According to PBEsol + Boltzmann transport with a constant relaxation time, Zr2Ni2In (P4/mbm) (r2SCAN structure) (remark: the same calculation in r2SCAN missed its lab check on Hall coefficients for a constant mean free path; so anisotropic that a polycrystal's value can lie far from the mean) has a low-field ordinary Hall constant at 295 K for a field applied along the a direction (positive if hole-like) of 2.84 ×10⁻¹⁰ m³/C, a low-field ordinary Hall coefficient R_H at 295 K for B ∥ c of 7.64 ×10⁻¹⁰ m³/C and an ordinary ⟨R_H⟩ (295 K, B → 0, orientation average) of 4.44 ×10⁻¹⁰ m³/C.
According to HSE06 + Boltzmann transport with a constant relaxation time, BaPtCd2 intermetallic (Cmcm) (at the r2SCAN equilibrium geometry, lattice constants ordered a < c < b) (remark: the same calculation in r2SCAN missed its lab check on Hall coefficients for a constant mean free path; a component's sign depends on the scattering that is assumed; so anisotropic that a polycrystal's value can lie far from the mean) has a low-field ordinary Hall constant at 295 K for a field applied along the a direction (positive if hole-like) of 3.06 ×10⁻¹⁰ m³/C, an ordinary Hall effect (OHE) coefficient in a weak b-axis magnetic field at 295 K (negative for electrons) of 3.18 ×10⁻¹⁰ m³/C, a low-field ordinary Hall coefficient R_H at 295 K for B ∥ c of -0.217 ×10⁻¹⁰ m³/C and an ordinary ⟨R_H⟩ (295 K, B → 0, orientation average) of 2.01 ×10⁻¹⁰ m³/C.
According to r2SCAN + Boltzmann transport with electron-phonon scattering, fluorite-type niobium dihydride (remark: this method missed its lab check on Hall coefficients for a constant mean free path) has an ordinary Hall coefficient for ω_cτ ≪ 1 at 295 K (R_H < 0 for electrons) of -1.97 ×10⁻¹⁰ m³/C and a 295 K carrier Hall mobility (phonon scattering only) of 15 cm²/(V s).
At the r2SCAN+SOC + Boltzmann transport with a constant relaxation time level, YNi4Si (yttrium nickel silicide) (Cmmm) (at the r2SCAN equilibrium geometry, lattice constants ordered c < a < b) (remark: the same calculation in r2SCAN missed its lab check on Hall coefficients for a constant mean free path) shows a low-field ordinary Hall constant at 295 K for a field applied along the a direction (positive if hole-like) of 0.314 ×10⁻¹⁰ m³/C, an ordinary Hall effect (OHE) coefficient in a weak b-axis magnetic field at 295 K (negative for electrons) of 0.205 ×10⁻¹⁰ m³/C, a low-field ordinary Hall coefficient R_H at 295 K for B ∥ c of -0.636 ×10⁻¹⁰ m³/C and an ordinary ⟨R_H⟩ (295 K, B → 0, orientation average) of -0.039 ×10⁻¹⁰ m³/C.
At the HSE06 + Boltzmann transport with a constant mean free path level, AlTa4C3 MAX phase (at the r2SCAN equilibrium geometry) (remark: the same calculation in r2SCAN missed its lab check) shows a low-field ordinary Hall constant at 295 K for a field applied along the a direction (positive if hole-like) of -10.2 ×10⁻¹⁰ m³/C, a low-field ordinary Hall coefficient R_H at 295 K for B ∥ c of -0.079 ×10⁻¹⁰ m³/C and an ordinary ⟨R_H⟩ (295 K, B → 0, orientation average) of -6.82 ×10⁻¹⁰ m³/C.
According to HSE06 + Boltzmann transport with a constant mean free path, LuAuGe (P63mc) (r2SCAN structure) (remark: the same calculation in r2SCAN missed its lab check; the mean Hall coefficient's sign depends on the scattering that is assumed) has a low-field ordinary Hall constant at 295 K for a field applied along the a direction (positive if hole-like) of -80.2 ×10⁻¹⁰ m³/C, a low-field ordinary Hall coefficient R_H at 295 K for B ∥ c of 12.9 ×10⁻¹⁰ m³/C and an ordinary ⟨R_H⟩ (295 K, B → 0, orientation average) of -49.1 ×10⁻¹⁰ m³/C.
According to r2SCAN+SOC + Boltzmann transport with a constant relaxation time, NbNiP2 (niobium nickel phosphide) (Pnma) (crystal structure from r2SCAN, cell edges b, a, c in order of increasing length) (remark: the same calculation in r2SCAN missed its lab check on Hall coefficients for a constant mean free path) has a low-field ordinary Hall constant at 295 K for a field applied along the a direction (positive if hole-like) of 13.3 ×10⁻¹⁰ m³/C, an ordinary Hall effect (OHE) coefficient in a weak b-axis magnetic field at 295 K (negative for electrons) of 2.62 ×10⁻¹⁰ m³/C, a low-field ordinary Hall coefficient R_H at 295 K for B ∥ c of 1.03 ×10⁻¹⁰ m³/C and an ordinary ⟨R_H⟩ (295 K, B → 0, orientation average) of 5.64 ×10⁻¹⁰ m³/C.
According to r2SCAN + Boltzmann transport with a constant mean free path, Ni2In-type AlZr2 (at the r2SCAN equilibrium geometry) (remark: this method missed its lab check; a component's sign depends on the scattering that is assumed) has a low-field ordinary Hall constant at 295 K for a field applied along the a direction (positive if hole-like) of -0.057 ×10⁻¹⁰ m³/C, a low-field ordinary Hall coefficient R_H at 295 K for B ∥ c of 3.55 ×10⁻¹⁰ m³/C and an ordinary ⟨R_H⟩ (295 K, B → 0, orientation average) of 1.15 ×10⁻¹⁰ m³/C.
According to LAK + Boltzmann transport with a constant relaxation time, rutile niobium(IV) oxide (at the r2SCAN equilibrium geometry) (remark: the same calculation in r2SCAN missed its lab check on Hall coefficients for a constant mean free path; the lattice has imaginary phonons at 295 K in one or more functionals; so anisotropic that a polycrystal's value can lie far from the mean) has a low-field ordinary Hall constant at 295 K for a field applied along the a direction (positive if hole-like) of -1.64 ×10⁻¹⁰ m³/C, a low-field ordinary Hall coefficient R_H at 295 K for B ∥ c of -3.22 ×10⁻¹⁰ m³/C and an ordinary ⟨R_H⟩ (295 K, B → 0, orientation average) of -2.17 ×10⁻¹⁰ m³/C.
At the HSE06 + Boltzmann transport with a constant relaxation time level, BaGe (barium monogermanide) (Cmcm) (at the r2SCAN equilibrium geometry, lattice constants ordered c < a < b) (remark: the same calculation in r2SCAN missed its lab check on Hall coefficients for a constant mean free path; the mean Hall coefficient's sign depends on the scattering that is assumed; so anisotropic that a polycrystal's value can lie far from the mean) shows a low-field ordinary Hall constant at 295 K for a field applied along the a direction (positive if hole-like) of 2.32 ×10⁻¹⁰ m³/C, an ordinary Hall effect (OHE) coefficient in a weak b-axis magnetic field at 295 K (negative for electrons) of 44.9 ×10⁻¹⁰ m³/C, a low-field ordinary Hall coefficient R_H at 295 K for B ∥ c of -31.5 ×10⁻¹⁰ m³/C and an ordinary ⟨R_H⟩ (295 K, B → 0, orientation average) of 5.26 ×10⁻¹⁰ m³/C.
According to LAK + Boltzmann transport with a constant relaxation time, Li2AuGa intermetallic (F-43m) (at the r2SCAN equilibrium geometry) (remark: the same calculation in r2SCAN missed its lab check on Hall coefficients for a constant mean free path) has an ordinary Hall coefficient for ω_cτ ≪ 1 at 295 K (R_H < 0 for electrons) of 1.04 ×10⁻¹⁰ m³/C.
At the PBEsol + Boltzmann transport with a constant mean free path level, Na3Cu4S4 (Pbam) (r2SCAN structure, axes c < a < b) (remark: the same calculation in r2SCAN missed its lab check; the mean Hall coefficient's sign depends on the scattering that is assumed; so anisotropic that a polycrystal's value can lie far from the mean; numerically unsure, as it hardly conducts in one direction) shows a low-field ordinary Hall constant at 295 K for a field applied along the a direction (positive if hole-like) of 35.2 ×10⁻¹⁰ m³/C, an ordinary Hall effect (OHE) coefficient in a weak b-axis magnetic field at 295 K (negative for electrons) of 26.3 ×10⁻¹⁰ m³/C, a low-field ordinary Hall coefficient R_H at 295 K for B ∥ c of -53.8 ×10⁻¹⁰ m³/C and an ordinary ⟨R_H⟩ (295 K, B → 0, orientation average) of 2.58 ×10⁻¹⁰ m³/C.
According to LAK + Boltzmann transport with a constant mean free path, hexagonal dipalladium silicide (at the r2SCAN equilibrium geometry) (remark: the same calculation in r2SCAN missed its lab check; the mean Hall coefficient's sign depends on the scattering that is assumed) has a low-field ordinary Hall constant at 295 K for a field applied along the a direction (positive if hole-like) of 5.69 ×10⁻¹⁰ m³/C, a low-field ordinary Hall coefficient R_H at 295 K for B ∥ c of -4.85 ×10⁻¹⁰ m³/C and an ordinary ⟨R_H⟩ (295 K, B → 0, orientation average) of 2.18 ×10⁻¹⁰ m³/C.
At the LAK + Boltzmann transport with a constant mean free path level, Hf3Ni7 (P-1) (r2SCAN structure, axes a < b < c) (remark: the same calculation in r2SCAN missed its lab check) shows an ordinary ⟨R_H⟩ (295 K, B → 0, orientation average) of 1.78 ×10⁻¹⁰ m³/C.
At the r2SCAN+SOC + Boltzmann transport with a constant relaxation time level, La4C2Cl5 (Immm) (r²SCAN geometry, a < b < c setting) (remark: the same calculation in r2SCAN missed its lab check on Hall coefficients for a constant mean free path; without dispersion, so weakly bound layers or chains may lie too far apart; a component's sign depends on the scattering that is assumed; may not be converged; so anisotropic that a polycrystal's value can lie far from the mean; numerically unsure, as it hardly conducts in one direction) shows a low-field ordinary Hall constant at 295 K for a field applied along the a direction (positive if hole-like) of -35.5 ×10⁻¹⁰ m³/C, an ordinary Hall effect (OHE) coefficient in a weak b-axis magnetic field at 295 K (negative for electrons) of -22.0 ×10⁻¹⁰ m³/C, a low-field ordinary Hall coefficient R_H at 295 K for B ∥ c of -20.5 ×10⁻¹⁰ m³/C and an ordinary ⟨R_H⟩ (295 K, B → 0, orientation average) of -26.0 ×10⁻¹⁰ m³/C.
At the r2SCAN+SOC + Boltzmann transport with a constant relaxation time level, LaRuGe (lanthanum ruthenium germanide) (P4/nmm) (at the r2SCAN equilibrium geometry) (remark: the same calculation in r2SCAN missed its lab check on Hall coefficients for a constant mean free path; a component's sign depends on the scattering that is assumed) shows a low-field ordinary Hall constant at 295 K for a field applied along the a direction (positive if hole-like) of -1.51 ×10⁻¹⁰ m³/C, a low-field ordinary Hall coefficient R_H at 295 K for B ∥ c of 3.38 ×10⁻¹⁰ m³/C and an ordinary ⟨R_H⟩ (295 K, B → 0, orientation average) of 0.122 ×10⁻¹⁰ m³/C.
According to HSE06 + Boltzmann transport with a constant relaxation time, Mg2Ga5 (I4/mmm) (r2SCAN structure) (remark: the same calculation in r2SCAN missed its lab check on Hall coefficients for a constant mean free path; a component's sign depends on the scattering that is assumed) has a low-field ordinary Hall constant at 295 K for a field applied along the a direction (positive if hole-like) of 5.25 ×10⁻¹⁰ m³/C, a low-field ordinary Hall coefficient R_H at 295 K for B ∥ c of 1.42 ×10⁻¹⁰ m³/C and an ordinary ⟨R_H⟩ (295 K, B → 0, orientation average) of 3.98 ×10⁻¹⁰ m³/C.
According to r2SCAN + Boltzmann transport with a constant mean free path, Rb2SbBr6 (Fm-3m) (r2SCAN structure) (remark: this method missed its lab check; without dispersion, so weakly bound layers or chains may lie too far apart) has an ordinary Hall coefficient for ω_cτ ≪ 1 at 295 K (R_H < 0 for electrons) of -5.86 ×10⁻¹⁰ m³/C.
According to r2SCAN + Boltzmann transport with a constant mean free path, NiGe2 (nickel digermanide) (Cmce) (structure relaxed with r2SCAN, axes chosen so that a > b > c) (remark: this method missed its lab check; the bands' parts of the mean Hall coefficient nearly cancel, so unequal scattering could change even its sign) has a low-field ordinary Hall constant at 295 K for a field applied along the a direction (positive if hole-like) of 4.12 ×10⁻¹⁰ m³/C, an ordinary Hall effect (OHE) coefficient in a weak b-axis magnetic field at 295 K (negative for electrons) of -1.11 ×10⁻¹⁰ m³/C, a low-field ordinary Hall coefficient R_H at 295 K for B ∥ c of -1.61 ×10⁻¹⁰ m³/C and an ordinary ⟨R_H⟩ (295 K, B → 0, orientation average) of 0.465 ×10⁻¹⁰ m³/C.
According to RPBE + Boltzmann transport with electron-phonon scattering, NiAs-type nickel bismuthide (remark: the same calculation in r2SCAN missed its lab check on Hall coefficients for a constant mean free path) has a low-field ordinary Hall constant at 295 K for a field applied along the a direction (positive if hole-like) of -0.854 ×10⁻¹⁰ m³/C, a low-field ordinary Hall coefficient R_H at 295 K for B ∥ c of -1.58 ×10⁻¹⁰ m³/C, an ordinary ⟨R_H⟩ (295 K, B → 0, orientation average) of -1.09 ×10⁻¹⁰ m³/C and a lattice-scattering-limited Hall mobility at 295 K based on averages over directions of 9.8 cm²/(V s).
At the HSE06 + Boltzmann transport with a constant mean free path level, α-WB (I41/amd) (r2SCAN structure) (remark: the same calculation in r2SCAN missed its lab check) shows a low-field ordinary Hall constant at 295 K for a field applied along the a direction (positive if hole-like) of -1.15 ×10⁻¹⁰ m³/C, a low-field ordinary Hall coefficient R_H at 295 K for B ∥ c of -0.851 ×10⁻¹⁰ m³/C and an ordinary ⟨R_H⟩ (295 K, B → 0, orientation average) of -1.05 ×10⁻¹⁰ m³/C.
According to r2SCAN+SOC + Boltzmann transport with a constant relaxation time, LaZn2 (Imma) (r2SCAN structure, axes a < c < b) (remark: the same calculation in r2SCAN missed its lab check on Hall coefficients for a constant mean free path) has a low-field ordinary Hall constant at 295 K for a field applied along the a direction (positive if hole-like) of -0.088 ×10⁻¹⁰ m³/C, an ordinary Hall effect (OHE) coefficient in a weak b-axis magnetic field at 295 K (negative for electrons) of -1.88 ×10⁻¹⁰ m³/C, a low-field ordinary Hall coefficient R_H at 295 K for B ∥ c of 3.70 ×10⁻¹⁰ m³/C and an ordinary ⟨R_H⟩ (295 K, B → 0, orientation average) of 0.580 ×10⁻¹⁰ m³/C.
According to PBEsol + Boltzmann transport with electron-phonon scattering, CaIn (Pm-3m) (remark: the same calculation in r2SCAN missed its lab check on Hall coefficients for a constant mean free path; the lattice has imaginary phonons at 295 K in one or more functionals; the phonons aren't converged) has an ordinary Hall coefficient for ω_cτ ≪ 1 at 295 K (R_H < 0 for electrons) of -1.89 ×10⁻¹⁰ m³/C and a 295 K carrier Hall mobility (phonon scattering only) of 9.5 cm²/(V s).
At the HSE06 + Boltzmann transport with a constant mean free path level, C11b CuHf2 (at the r2SCAN equilibrium geometry) (remark: the same calculation in r2SCAN missed its lab check; a component's sign depends on the scattering that is assumed) shows a low-field ordinary Hall constant at 295 K for a field applied along the a direction (positive if hole-like) of 3.20 ×10⁻¹⁰ m³/C, a low-field ordinary Hall coefficient R_H at 295 K for B ∥ c of 0.929 ×10⁻¹⁰ m³/C and an ordinary ⟨R_H⟩ (295 K, B → 0, orientation average) of 2.44 ×10⁻¹⁰ m³/C.
According to LAK + Boltzmann transport with a constant relaxation time, YIr3B2 (yttrium iridium boride) (P6/mmm) (at the r2SCAN equilibrium geometry) (remark: the same calculation in r2SCAN missed its lab check on Hall coefficients for a constant mean free path; so anisotropic that a polycrystal's value can lie far from the mean) has a low-field ordinary Hall constant at 295 K for a field applied along the a direction (positive if hole-like) of 3.07 ×10⁻¹⁰ m³/C, a low-field ordinary Hall coefficient R_H at 295 K for B ∥ c of -5.19 ×10⁻¹⁰ m³/C and an ordinary ⟨R_H⟩ (295 K, B → 0, orientation average) of 0.317 ×10⁻¹⁰ m³/C.
At the r2SCAN + Boltzmann transport with a constant mean free path level, LuPtAl intermetallic (Pnma) (crystal structure from r2SCAN, cell edges b, a, c in order of increasing length) (remark: this method missed its lab check; the mean Hall coefficient's sign depends on the scattering that is assumed; the bands' parts of the mean Hall coefficient nearly cancel, so unequal scattering could change even its sign) shows a low-field ordinary Hall constant at 295 K for a field applied along the a direction (positive if hole-like) of -1.37 ×10⁻¹⁰ m³/C, an ordinary Hall effect (OHE) coefficient in a weak b-axis magnetic field at 295 K (negative for electrons) of -1.17 ×10⁻¹⁰ m³/C, a low-field ordinary Hall coefficient R_H at 295 K for B ∥ c of 1.82 ×10⁻¹⁰ m³/C and an ordinary ⟨R_H⟩ (295 K, B → 0, orientation average) of -0.242 ×10⁻¹⁰ m³/C.
According to HSE06 + Boltzmann transport with a constant relaxation time, L12 lanthanum tristannide (at the r2SCAN equilibrium geometry) (remark: the same calculation in r2SCAN missed its lab check on Hall coefficients for a constant mean free path) has an ordinary Hall coefficient for ω_cτ ≪ 1 at 295 K (R_H < 0 for electrons) of -0.398 ×10⁻¹⁰ m³/C.
At the r2SCAN + Boltzmann transport with a constant relaxation time level, Ir3Si (iridium silicide) (I4/mcm) (at the r2SCAN equilibrium geometry) (remark: this method missed its lab check on Hall coefficients for a constant mean free path; the mean Hall coefficient's sign depends on the scattering that is assumed) shows a low-field ordinary Hall constant at 295 K for a field applied along the a direction (positive if hole-like) of -0.185 ×10⁻¹⁰ m³/C, a low-field ordinary Hall coefficient R_H at 295 K for B ∥ c of -0.417 ×10⁻¹⁰ m³/C and an ordinary ⟨R_H⟩ (295 K, B → 0, orientation average) of -0.262 ×10⁻¹⁰ m³/C.
According to r2SCAN + Boltzmann transport with a constant relaxation time, ZrGeSb (P4/nmm) (at the r2SCAN equilibrium geometry) (remark: this method missed its lab check on Hall coefficients for a constant mean free path; a component's sign depends on the scattering that is assumed; so anisotropic that a polycrystal's value can lie far from the mean) has a low-field ordinary Hall constant at 295 K for a field applied along the a direction (positive if hole-like) of -1.37 ×10⁻¹⁰ m³/C, a low-field ordinary Hall coefficient R_H at 295 K for B ∥ c of 2.64 ×10⁻¹⁰ m³/C and an ordinary ⟨R_H⟩ (295 K, B → 0, orientation average) of -0.035 ×10⁻¹⁰ m³/C.
According to LAK + Boltzmann transport with a constant relaxation time, Ta5Ge3 (tantalum germanide) (I4/mcm) (at the r2SCAN equilibrium geometry) (remark: the same calculation in r2SCAN missed its lab check on Hall coefficients for a constant mean free path; the mean Hall coefficient's sign depends on the scattering that is assumed) has a low-field ordinary Hall constant at 295 K for a field applied along the a direction (positive if hole-like) of -6.51 ×10⁻¹⁰ m³/C, a low-field ordinary Hall coefficient R_H at 295 K for B ∥ c of 18.9 ×10⁻¹⁰ m³/C and an ordinary ⟨R_H⟩ (295 K, B → 0, orientation average) of 1.95 ×10⁻¹⁰ m³/C.
At the LAK + Boltzmann transport with a constant relaxation time level, L12 Rh3V (at the r2SCAN equilibrium geometry) (remark: the same calculation in r2SCAN missed its lab check on Hall coefficients for a constant mean free path) shows an ordinary Hall coefficient for ω_cτ ≪ 1 at 295 K (R_H < 0 for electrons) of 3.17 ×10⁻¹⁰ m³/C.
According to r2SCAN+SOC + Boltzmann transport with a constant relaxation time, LaPdPb intermetallic (P-62m) (at the r2SCAN equilibrium geometry) (remark: the same calculation in r2SCAN missed its lab check on Hall coefficients for a constant mean free path; so anisotropic that a polycrystal's value can lie far from the mean) has a low-field ordinary Hall constant at 295 K for a field applied along the a direction (positive if hole-like) of 4.08 ×10⁻¹⁰ m³/C, a low-field ordinary Hall coefficient R_H at 295 K for B ∥ c of -8.70 ×10⁻¹⁰ m³/C and an ordinary ⟨R_H⟩ (295 K, B → 0, orientation average) of -0.182 ×10⁻¹⁰ m³/C.